formula, system, functional, on-site IFC of As (isotropic) [eV/Å²]
ZnSe, "As-for-Zn substitution (As_Zn), in the q = +1 charge state", DFT-r2SCAN, 7.3